DFT results

Q: What does PBE0-D3(BJ)/SMD//B3LYP-D4 with 12 explicit outer waters give for the aqueous equilibrium [AuI2]⁻ + I⁻ ⇌ [AuI3]²⁻ (remark: the same calculation in ωB97M-V/SMD missed its lab check; the method's mean absolute error on like measurements is 2.2 log units; a species often fell apart among outer waters)?
A: The log10 of the association constant at 25 °C is -5.8.

Task: estimate the PBE0-D3(BJ)/SMD//B3LYP-D4 with 12 explicit outer waters result for the aqueous equilibrium [Pd(NH3)2(H2O)2]²⁺ + NH3 ⇌ [Pd(NH3)3(H2O)]²⁺ + H2O (remark: the same calculation in ωB97M-V/SMD missed its lab check; the method's mean absolute error on like measurements is 2.2 log units).
Answer: log10 of the association constant at 25 °C 10.9

Task: estimate the LC-ωPBE-D3(BJ)/SMD//B3LYP-D4 with no outer waters result for the reaction of [Co(H2O)6]²⁺ with C3H6NO2⁻ in water to give [Co(C3H6NO2)(H2O)4]⁺ and 2 H2O (ligand, in any protonation state: β-alaninate) (remark: the same calculation in ωB97M-V/SMD missed its lab check; the method's mean absolute error on like measurements is 8.8 log units).
Answer: log10 of the association constant at 25 °C 14.4

Task: estimate the ωB97M-V/SMD//B3LYP-D4 with no outer waters result for the aqueous equilibrium [Y(H2O)8]³⁺ + C2H4NO2⁻ ⇌ [Y(C2H4NO2)(H2O)6]²⁺ + 2 H2O (ligand, in any protonation state: glycinate) (remark: this method missed its lab check; the method's mean absolute error on like measurements is 8.1 log units).
Answer: log10 of the association constant at 25 °C 10.3 and standard reaction free energy ΔG° at 25 °C -58.7 kJ mol⁻¹